HSE06's form, relaxed predicts that N_Te in Zn3BeTe4 [#215] has a defect's donor level in the relaxed hybrid, below the conduction-band bottom of 3.47 eV.
HSE06, relaxed predicts that N_Se in ZnSe has a defect's donor level in the relaxed hybrid, below the conduction-band bottom of 2.41 eV, a defect's acceptor level in the relaxed hybrid, above the valence-band top of 0.10 eV and a defect's deepest level in the relaxed hybrid, from the nearer band edge of 0.10 eV.
HSE06's form, relaxed predicts that O_N in AlN has a defect's donor level in the relaxed hybrid, below the conduction-band bottom of 0.72 eV, a defect's acceptor level in the relaxed hybrid, above the valence-band top of 5.68 eV and a defect's deepest level in the relaxed hybrid, from the nearer band edge of 0.72 eV.